Within ωB97X-D3(BJ), the gas-phase oxygen transfer Ir(C2H4)(acac) + N2O → IrO(C2H4)(acac) + N2 (acac: acetylacetonate) is found to have a Hirshfeld partial charge on the Ir atom of the first reactant of 0.18 e, a length of the reacting N–O bond in the second reactant of 1.18 Å, a second-reactant Mayer bond order for the N–O bond that undergoes reaction of 1.74 and a partial atomic charge (Hirshfeld) on the reacting nitrogen of the second reactant of 0.22 e.